1. Sc2InAl3N6 in P-3m1: PBEsol direction-averaged n(0) 2.791
2. barium scandium oxide (Ba3Sc4O9) in R-3: r²SCAN+D3(BJ) direction-averaged n(0) 2.081, double refraction (n_e − n_o) 0.058
3. Sn6SiO8 in F-43m, applied [110]–[001] shear of +2.25%: PBEsol (remark: doubtful: the cells may differ in a second way, such as a distortion that only some of them made, so their differences needn't come from the stated change) direction-averaged n(0) 2.392
4. SrCaNI in R3m: PBEsol direction-averaged n(0) 2.408, double refraction (n_e − n_o) -0.005
5. AgAlSiO4 in I-4: PBEsol direction-averaged n(0) 1.772, double refraction (n_e − n_o) -0.035
6. LaSeF (lanthanum fluoroselenide) in R-3m: PBEsol direction-averaged n(0) 2.329, double refraction (n_e − n_o) 0.053
7. Sr2CuO2Cl in R-3m: PBEsol direction-averaged n(0) 1.933, double refraction (n_e − n_o) -0.091
8. Ca2CN2F2 in P-3m1: PBEsol direction-averaged n(0) 1.673, double refraction (n_e − n_o) 0.210
9. strontium gold oxide (SrAuO2) in C2/m: PBEsol direction-averaged n(0) 2.554
10. Li5PS in P4/mmm: PBEsol direction-averaged n(0) 2.416, double refraction (n_e − n_o) -0.012
11. Y2LuAlO6 in R-3: PBEsol direction-averaged n(0) 2.080, double refraction (n_e − n_o) -0.148
12. CaMg2P2 in P-3m1: PBEsol direction-averaged n(0) 2.859, double refraction (n_e − n_o) 0.066